Compound, Space group, Case, Method, Lowest ω_opt(Γ) (< 0 if imaginary) [cm⁻¹]
trigonal AuGaTe2, P-3m1, -, PET-OMat-S (machine-learned potential), 50.63
tetragonal ZnCdTe2, P-4m2, "+3.6% biaxial strain in the (001) plane, other dimensions held", bond-order (force field), 87.16